First-principles data

formula & case & method & remark & optical effective mass of the holes [m_e] & unscreened plasma energy [eV] \\
\hline
beryllium-doped cubic BN (space group F-43m), 1.56% B-site substitution, 1.3×10²¹ cm⁻³ & periodic array of neutral dopants, at the undoped r2SCAN lattice, no spin-orbit coupling & LAK on r2SCAN geometries & the same calculation in HSE06 missed its lab check & 0.759 & 1.55 \\
GaAs:Ca (F-43m, N_Ca = 6.9×10²⁰ cm⁻³, 3.12% of Ga sites) & periodic array of neutral dopants, at the undoped r2SCAN lattice, no spin-orbit coupling & r²SCAN & the same calculation in HSE06 missed its lab check; the mass is rough, as the band is strongly mixed & 0.561 & 1.30 \\